HSE06@PBE run on Ga5AlN6 (P3m1), +2.4% biaxial strain in the (0001) plane, other dimensions held finished: computed electronic band gap = 3.11 eV
PET-OMAD-S (machine-learned potential) run on trigonal PbGe3 (#156) finished: bulk modulus B = 46 GPa
PBE run on tetragonal HfWSe5 (#107) finished: electronic DOS in a window of about ±0.2 eV centered on the Fermi energy = 0.588 states/eV per atom
LDA run on rhombohedral ordered RuGe0.25Si0.75 (#146) finished: cell volume per atom = 13.0 Å3/atom